Computed values

monoclinic TaNb₂WS₂O₆ (Cm, monoclinic) / PBEsol+DMFT / largest local d moment surviving at long times in the paramagnet: 0.189 μ_B / largest equal-time local magnetic moment of any d shell: 1.548 μ_B / effective mass enhancement: 1.103
2H-VSe₂, 2D sheet, 1 layer thick / PBEsol+DMFT / largest local d moment surviving at long times in the paramagnet: 0.682 μ_B / largest equal-time local magnetic moment of any d shell: 1.892 μ_B / effective mass enhancement: 1.760
orthorhombic Rh₃Zn₂Al(010) surface (Cmmm, orthorhombic), 6.3-Å-thick slab / PBEsol+DMFT / largest local d moment surviving at long times in the paramagnet: 0.101 μ_B / largest equal-time local magnetic moment of any d shell: 1.102 μ_B / effective mass enhancement: 1.197
trigonal BaRhTeO₆ (P312, trigonal) / PBEsol+DMFT / largest local d moment surviving at long times in the paramagnet: 0.802 μ_B / largest equal-time local magnetic moment of any d shell: 1.409 μ_B
CrNiGe (Cmcm) / PBEsol+DMFT / largest local d moment surviving at long times in the paramagnet: 2.469 μ_B / largest equal-time local magnetic moment of any d shell: 3.010 μ_B
hexagonal TaMnGe(10-10) surface (P-62m, hexagonal), 16.7-Å-thick slab / PBEsol+DMFT / largest local d moment surviving at long times in the paramagnet: 2.734 μ_B / largest equal-time local magnetic moment of any d shell: 3.107 μ_B